Calculated properties

[r2SCAN] tetragonal Mg2Ru5AlP2 (P4/mbm, No. 127): CIE L* = 71, a* = -4, b* = 5, colour coordinate C* (CIELAB) = 6
[r2SCAN] Y2Ir3Cu (R-3m): CIE L* = 79, a* = 2, b* = -4, colour coordinate C* (CIELAB) = 5
[r2SCAN] cubic BaPtSi (P213, No. 198): CIE L* = 73, a* = -1, b* = -2, colour coordinate C* (CIELAB) = 2
[r2SCAN] trigonal Li17Ag3Sn6 (P31m, No. 157): CIE L* = 71, a* = 3, b* = -2, colour coordinate C* (CIELAB) = 4
[r2SCAN] tetragonal Sr2PdAl7 (P-4m2, No. 115): CIE L* = 81, a* = 0.00, b* = -1, colour coordinate C* (CIELAB) = 1
[r2SCAN] HfCu5Au6 (Immm): CIE L* = 82, a* = 2, b* = 3, colour coordinate C* (CIELAB) = 3
[r2SCAN] hexagonal Sc3Zr3CuTe2 (P-62m, No. 189): CIE L* = 73, a* = 5, b* = 0.00, colour coordinate C* (CIELAB) = 5
[r2SCAN] tetragonal HfRh8 (I4/mmm, No. 139): CIE L* = 87, a* = 1, b* = 6, colour coordinate C* (CIELAB) = 6
[r2SCAN] cubic Re3As7 (Im-3m, No. 229): CIE L* = 77, a* = 0.00, b* = -3, colour coordinate C* (CIELAB) = 3
[r2SCAN] tetragonal HfNi4Si2 (P42/mnm, No. 136): CIE L* = 78, a* = 3, b* = 8, colour coordinate C* (CIELAB) = 8
[r2SCAN] MnCuAu2 (I4/mmm): CIE L* = 81, a* = 2, b* = 0.00, colour coordinate C* (CIELAB) = 2
[r2SCAN] orthorhombic Sc3As2 (Pnma, No. 62): CIE L* = 66, a* = -2, b* = -6, colour coordinate C* (CIELAB) = 6
[r2SCAN] SrCu2In3 (P6/mmm): CIE L* = 84, a* = 0.00, b* = 4, colour coordinate C* (CIELAB) = 4
[r2SCAN] hexagonal Fe3GaAs (P-6m2, No. 187): CIE L* = 78, a* = -1, b* = 4, colour coordinate C* (CIELAB) = 4
[r2SCAN] Y3RhSn3Ge2 (P-62m): CIE L* = 78, a* = 3, b* = 3, colour coordinate C* (CIELAB) = 4
[r2SCAN] rhombohedral Cu3Co3Te8 (R-3m, No. 166): CIE L* = 75, a* = -3, b* = 6, colour coordinate C* (CIELAB) = 7